Calculated properties

(10-10) 180° domain wall in R3c LiTaO3, the X wall, at -1% biaxial strain across the polar axis by r2SCAN+rVV10 => average length of the bonds formed by Li within a ferroelectric domain 2.122 Å, average length of the bonds formed by Ta within a ferroelectric domain 1.987 Å, d_mean(Li) at the domain wall 2.141 Å, d_mean(Ta) at the domain wall 1.981 Å, mean Li bond length at the transition state for domain-wall motion 2.126 Å, mean Ta bond length at the transition state for domain-wall motion 1.980 Å